Computed values

non-defect O atom near the interface of a-InGaZnO4 with an a-HfO2 overlayer, 2.8 Å into the amorphous InGaZnO4 from interface 2, total charge +1, reaction: O-H → H on another O, sought towards the channel's middle by r2SCAN + transition-state theory with a kT/h prefactor (remark: one path at one site in one model; not checked against measurements) → log10 of the forward rate constant (s⁻¹) from the ZPE-corrected barrier at 125 °C 7.8, log10 of the forward rate constant (s⁻¹) from the ZPE-corrected barrier at 400 °C 10.1
amorphous HfO2 with 6.7 OH per nm², reaction O-H* + MoOF4 → O-MoF4(OH)*, 1.19 nm² cell, gas at 10 Pa by transition-state theory on rev-vdW-DF2//r2SCAN+rVV10 (remark: this method missed its lab check on sticking probabilities; a higher saddle may lie on the way; includes a rearrangement of the surface; one patch of a glass that a learned potential made; other bonds change too; the adsorbed molecule has a nearly broken bond; the product can fall back, so it assumes a further step that takes 1 s; the saddle may be that of another motion; with estimated vibrations) → log10 of the site-normalised net rate (s⁻¹) at 150 °C, parallel reactions not considered -15.1, log10 of the site-normalised net rate (s⁻¹) at 250 °C, parallel reactions not considered -12.3, log10 of the site-normalised net rate (s⁻¹) at 350 °C, parallel reactions not considered -10.5, log10 of the site-normalised net rate (s⁻¹) at 450 °C, parallel reactions not considered -9.3